Calculated properties

Q: What does r2SCAN give for an In atom (bonded to 5 O; 2.54 Å from the defect) at interstitial H (charge -1; as a hydroxyl; nearest metals Zn at 2.3 Å, In at 2.5 Å, In at 2.6 Å, In at 3.0 Å and Ga at 3.5 Å) in reduced-density amorphous InGaZnO4 (ρ = 5.53 g cm⁻³) (remark: such values missed their lab check, which had only other elements; a learned potential made the glass; metals trap two of the electrons, and in HSE06 such forms are almost never as stable as charge +1; includes a lasting rearrangement of the glass)?
A: The quadrupole coupling C_Q of ¹¹⁵In is 211 MHz and the field-gradient asymmetry η is 0.79.

Q: What does LAK on r2SCAN geometries give for an In atom (bonded to 5 O; to 6 O without the defect; 2.97 Å from the defect) at an O vacancy (charge +2; the missing O was bonded to 4 In; nearest metals In at 2.0 Å, In at 2.2 Å, In at 2.3 Å, In at 3.0 Å and Ga at 3.2 Å) in In-Ga-O in the amorphous phase (In:Ga at. ratio 3:1) (remark: such values missed their lab check, which had only other elements; a learned potential made the glass)?
A: The quadrupole coupling C_Q of ¹¹⁵In is 319 MHz.

Task: estimate the r2SCAN result for an In atom (bonded to 6 O at 2.14 to 2.45 Å) in amorphous In-Ga-Zn oxide (In:Ga:Zn = 5:1:3) (defect-free, quenched sample 4) (remark: such values missed their lab check, which had only other elements; a learned potential made the glass).
Answer: quadrupole coupling C_Q of ¹¹⁵In -85 MHz and field-gradient asymmetry η 0.33

Q: What does LAK on r2SCAN geometries give for an In atom (bonded to 6 O; 3.99 Å from the defect) at an O vacancy (charge 0; the missing O was bonded to 4 In; nearest metals In at 2.0 Å, In at 2.1 Å, In at 2.3 Å, In at 2.4 Å and In at 3.5 Å) in In-Zn-O in the amorphous phase (In:Zn at. ratio 5:1) (remark: such values missed their lab check, which had only other elements; a learned potential made the glass; it may ionize in a larger cell)?
A: The quadrupole coupling C_Q of ¹¹⁵In is -139 MHz.

Task: estimate the HSE06 on r2SCAN geometries result for an In atom (bonded to 6 O at 2.12 to 2.26 Å) in In-Zn-O in the amorphous phase (In:Zn at. ratio 1:3) (no defects, quench #4) (remark: such values missed their lab check, which had only other elements; a learned potential made the glass).
Answer: quadrupole coupling C_Q of ¹¹⁵In 170 MHz

Task: estimate the r2SCAN result for an In atom (bonded to 5 O; 3.14 Å from the defect) at an O vacancy holding one H (charge +1; as H on metal; the missing O was bonded to 2 In and 1 Ga; nearest metals In at 1.9 Å, In at 2.1 Å, Ga at 2.6 Å, Ga at 3.1 Å and Ga at 3.3 Å) in In-Ga-O in the amorphous phase (In:Ga at. ratio 2:1) (remark: such values missed their lab check, which had only other elements; a learned potential made the glass).
Answer: quadrupole coupling C_Q of ¹¹⁵In 312 MHz and field-gradient asymmetry η 0.11

Q: What does r2SCAN give for an In atom (bonded to 5 O; 2.62 Å from the defect) at an O vacancy holding two H (charge +2; as one H on metal and a hydroxyl; the missing O was bonded to 3 In; nearest metals In at 2.1 Å, In at 2.5 Å, Zn at 2.8 Å, In at 2.9 Å and Zn at 3.4 Å) in amorphous 4:2:3 indium-gallium-zinc oxide (remark: such values missed their lab check, which had only other elements; a learned potential made the glass)?
A: The quadrupole coupling C_Q of ¹¹⁵In is 238 MHz and the field-gradient asymmetry η is 0.85.

Q: What does r2SCAN give for an In atom (bonded to 5 O; to 6 O without the defect; 2.29 Å from the defect) at an O vacancy (charge +2; the missing O was bonded to 4 In; nearest metals In at 2.0 Å, In at 2.3 Å, In at 2.4 Å, In at 2.4 Å and Ga at 3.3 Å) in amorphous In-Ga-Zn oxide (In:Ga:Zn = 3:1:2) (remark: such values missed their lab check, which had only other elements; a learned potential made the glass; includes a lasting rearrangement of the glass)?
A: The quadrupole coupling C_Q of ¹¹⁵In is 187 MHz and the field-gradient asymmetry η is 0.71.

Q: What does r2SCAN with semicore states give for an In atom (bonded to 5 O at 2.08 to 2.27 Å) in amorphous 1:1:2 indium-gallium-zinc oxide (no defects, quench #4) (remark: such values missed their lab check, which had only other elements; a learned potential made the glass)?
A: The quadrupole coupling C_Q of ¹¹⁵In is -125 MHz.

Task: estimate the HSE06 on r2SCAN geometries result for an In atom (bonded to 6 O at 2.10 to 2.32 Å) in amorphous-phase In2O3 (no defects, quench #4) (remark: such values missed their lab check, which had only other elements; a learned potential made the glass).
Answer: quadrupole coupling C_Q of ¹¹⁵In 193 MHz

Q: What does r2SCAN give for an In atom (bonded to 6 O; 3.15 Å from the defect) at an O vacancy holding two H (charge 0; as two H on metals; the missing O was bonded to 2 In, 1 Ga and 1 Zn; nearest metals Ga at 2.2 Å, Zn at 2.2 Å, In at 2.2 Å, In at 2.3 Å and In at 3.6 Å) in amorphous In-Ga-Zn oxide (In:Ga:Zn = 10:1:1) (remark: such values missed their lab check, which had only other elements; a learned potential made the glass)?
A: The quadrupole coupling C_Q of ¹¹⁵In is -137 MHz and the field-gradient asymmetry η is 0.85.

Task: estimate the r2SCAN with semicore states result for an In atom (bonded to 6 O at 2.09 to 2.25 Å) in amorphous In-Ga-Zn oxide (In:Ga:Zn = 2:3:1) (defect-free, quenched sample 2) (remark: such values missed their lab check, which had only other elements; a learned potential made the glass).
Answer: quadrupole coupling C_Q of ¹¹⁵In 212 MHz

Task: estimate the r2SCAN result for an In atom (bonded to 5 O; to 6 O without the defect; 2.47 Å from the defect) at an O vacancy (charge +2; the missing O was bonded to 2 In and 2 Zn; nearest metals Zn at 2.2 Å, Zn at 2.4 Å, In at 2.5 Å, In at 2.7 Å and Ga at 2.9 Å) in amorphous 2:1:1 indium-gallium-zinc oxide (remark: such values missed their lab check, which had only other elements; a learned potential made the glass; includes a lasting rearrangement of the glass).
Answer: quadrupole coupling C_Q of ¹¹⁵In 325 MHz and field-gradient asymmetry η 0.39

Q: What does HSE06 on r2SCAN geometries give for an In atom (bonded to 5 O; to 6 O without the defect; 2.24 Å from the defect) at an O vacancy (charge +2; the missing O was bonded to 4 In; nearest metals In at 1.8 Å, In at 2.2 Å, In at 2.2 Å, In at 2.8 Å and In at 3.6 Å) in amorphous In-Ga-Zn oxide (In:Ga:Zn = 5:1:6) (remark: such values missed their lab check, which had only other elements; a learned potential made the glass; includes a lasting rearrangement of the glass)?
A: The quadrupole coupling C_Q of ¹¹⁵In is -234 MHz.

Task: estimate the r2SCAN result for an In atom (bonded to 5 O; 3.99 Å from the defect) (the lower in coupling of 2 such) at an O vacancy (charge +2; the missing O was bonded to 2 In, 1 Ga and 1 Zn; nearest metals Ga at 2.1 Å, In at 2.3 Å, Zn at 2.5 Å, In at 2.7 Å and Ga at 3.6 Å) in amorphous 1:3:2 indium-gallium-zinc oxide (remark: such values missed their lab check, which had only other elements; a learned potential made the glass; includes a lasting rearrangement of the glass).
Answer: quadrupole coupling C_Q of ¹¹⁵In -285 MHz and field-gradient asymmetry η 0.09

Task: estimate the HSE06 on r2SCAN geometries result for an In atom (neighbours O at 2.15, 2.16, 2.19, 2.20, 2.24 and 2.54 Å; nearest metal Zn at 3.18 Å; 3.71 Å from the defect) at interstitial H (charge +1; as a hydroxyl; nearest metals In at 2.5 Å, In at 2.7 Å, In at 2.7 Å, Zn at 2.8 Å and Zn at 2.9 Å) in amorphous In-Zn oxide (In:Zn = 1:1) (remark: such values missed their lab check, which had only other elements; a learned potential made the glass; includes a lasting rearrangement of the glass).
Answer: quadrupole coupling C_Q of ¹¹⁵In 131 MHz and field-gradient asymmetry η 0.23

Task: estimate the LAK on r2SCAN geometries result for an In atom (bonded to 7 O at 2.11 to 2.47 Å) in amorphous 2:2:1 indium-gallium-zinc oxide (no defects, quench #2) (remark: such values missed their lab check, which had only other elements; a learned potential made the glass).
Answer: quadrupole coupling C_Q of ¹¹⁵In 209 MHz

Task: estimate the r2SCAN result for an In atom (bonded to 5 O; 3.82 Å from the defect) at interstitial H (charge +1; as a hydroxyl; nearest metals Zn at 2.4 Å, Zn at 2.4 Å, In at 2.7 Å, In at 2.8 Å and In at 2.8 Å) in amorphous In-Ga-Zn oxide (In:Ga:Zn = 2:1:3) (remark: such values missed their lab check, which had only other elements; a learned potential made the glass).
Answer: quadrupole coupling C_Q of ¹¹⁵In -310 MHz and field-gradient asymmetry η 0.11

Q: What does LAK on r2SCAN geometries give for an In atom (bonded to 6 O at 2.11 to 2.27 Å) in amorphous In-Ga-Zn oxide (In:Ga:Zn = 1:1:4) (defect-free, quenched sample 4) (remark: such values missed their lab check, which had only other elements; a learned potential made the glass)?
A: The quadrupole coupling C_Q of ¹¹⁵In is 113 MHz.

Task: estimate the r2SCAN with semicore states result for an In atom (bonded to 5 O at 2.01 to 2.31 Å) in amorphous In-Zn oxide (In:Zn = 2:1) (defect-free, quenched sample 1) (remark: such values missed their lab check, which had only other elements; a learned potential made the glass).
Answer: quadrupole coupling C_Q of ¹¹⁵In -281 MHz

Q: What does HSE06 on r2SCAN geometries give for an In atom (bonded to 5 O at 2.09 to 2.16 Å) in amorphous 2:1:2 indium-gallium-zinc oxide (no defects, quench #1) (remark: such values missed their lab check, which had only other elements; a learned potential made the glass; the sign means little, as η is near 1)?
A: The quadrupole coupling C_Q of ¹¹⁵In is -170 MHz.